Simulation summary

[HSE06] tetragonal (P42/nmc) HfO2 with Ga on 9.38% of the cation sites and V on 9.38% of the cation sites, stress-free, one quasi-random Hf26Ga3V3O64 cell (remark: not checked against measurements; the tetragonal cell is distorted, and is tetragonal only on average): mean optical permittivity = 4.48
[r2SCAN] monoclinic (P21/c) Hf0.5Zr0.5O2 with C on 1.56% of the anion sites and compensating vacancies on 1.56% of the O sites, stress-free, one quasi-random Hf16Zr16CO62 cell (remark: not checked against measurements): mean optical permittivity = 4.81
[HSE06] tetragonal (P42/nmc) Hf0.25Zr0.75O2 with Ca on 6.25% of the cation sites and compensating vacancies on 3.12% of the O sites, stress-free, one quasi-random Zr23Hf7Ca2O62 cell (remark: not checked against measurements; the tetragonal cell is distorted, and is tetragonal only on average): mean optical permittivity = 4.52
[HSE06] tetragonal (P42/nmc) Hf0.5Zr0.5O2 with Tb on 18.8% of the cation sites and compensating vacancies on 4.69% of the O sites, stress-free, one quasi-random Hf13Zr13Tb6O61 cell (remark: not checked against measurements; the tetragonal cell is distorted, and is tetragonal only on average; nearer to cubic than to tetragonal): mean optical permittivity = 4.43
[HSE06] P21/c monoclinic Hf0.5Zr0.5O2 with 3.12% Ga and 3.12% Sc cation-site substitution and 1.56% compensating O-site vacancies, zero pressure, one Hf15Zr15GaScO63 SQS (remark: not checked against measurements): mean optical permittivity = 4.35
[r2SCAN+rVV10] t-phase (P42/nmc) ZrO2 with Y and Gd dopants on 3.12% and 3.12% of the cation sites and compensating vacancies on 1.56% of the O sublattice, zero pressure, one Zr30YGdO63 SQS (remark: not checked against measurements): mean optical permittivity = 5.04
[LDA] polar Pca2₁ Hf0.5Zr0.5O2 with cation-site Y and anion-site H fractions of 6.25% and 3.12% respectively, zero pressure, one Hf15Zr15Y2O62H2 SQS (remark: not checked against measurements): mean optical permittivity = 5.29
[HSE06] t-phase (P42/nmc) HfO2 with Y and Ge dopants on 12.5% and 6.25% of the cation sites and compensating vacancies on 3.12% of the O sublattice, zero pressure, one Hf26Y4Ge2O62 SQS (remark: not checked against measurements; the tetragonal cell is distorted, and is tetragonal only on average): mean optical permittivity = 4.29
[r2SCAN+rVV10] monoclinic P21/c phase of ZrO2 with 12.5% of its cations replaced by Ce plane by plane in adjacent cation planes normal to a of the polar phase, σ = 0, Zr28Ce4O64 supercell (remark: not checked against measurements): mean optical permittivity = 5.13
[LDA] m-HfO2 (space group P21/c) with substitutional Y at 3.12% of cation sites and F at 1.56% of anion sites, zero pressure, one Hf31YO63F SQS (remark: not checked against measurements): mean optical permittivity = 4.93
[LDA] HfO2 with the monoclinic P21/c structure and dual cation substitution by Mg (6.25%) and Nb (12.5%), zero pressure, one Hf26Nb4Mg2O64 SQS (remark: not checked against measurements): mean optical permittivity = 5.15
[r2SCAN+rVV10] Hf0.75Zr0.25O2:Sc (Pca2₁, 12.5% cation-site substitution, 3.12% of O sites vacant for charge balance), zero pressure, one Hf21Zr7Sc4O62 SQS (remark: not checked against measurements): mean optical permittivity = 4.73
[LDA] tetragonal (P42/nmc) phase of ZrO2 doped with Sc on 12.5% of cation sites, with 3.12% of the O sites vacant for charge compensation, in-plane lattice fixed to the polar phase's (111) plane at 0% biaxial strain, most stable orientation of this phase, one Zr28Sc4O62 special quasirandom structure (remark: not checked against measurements): mean optical permittivity = 5.49
[LDA] tetragonal (P42/nmc) HfO2 with Gd on 12.5% of the cation sites and compensating vacancies on 3.12% of the O sites, clamped to the polar phase's (111) plane at 0% biaxial strain, in its own lowest orientation, one quasi-random Hf28Gd4O62 cell (remark: not checked against measurements; the tetragonal cell is distorted, and is tetragonal only on average): mean optical permittivity = 5.08
[PBEsol] ZrO2 (monoclinic, P21/c) with anion-site fractions of 1.56% N and 1.56% Cl, σ = 0, Zr32O62NCl supercell (remark: not checked against measurements): mean optical permittivity = 5.41
[LDA] tetragonal (P42/nmc) phase of Hf0.25Zr0.75O2 doped with Gd on 6.25% of cation sites, with 1.56% of the O sites vacant for charge compensation, zero pressure, one Zr23Hf7Gd2O63 SQS (remark: not checked against measurements): mean optical permittivity = 5.44